First-principles data

According to PBEsol, Si: silicon with 3 H added, structure 08529d has a net change in energy since the start of -0.15 eV.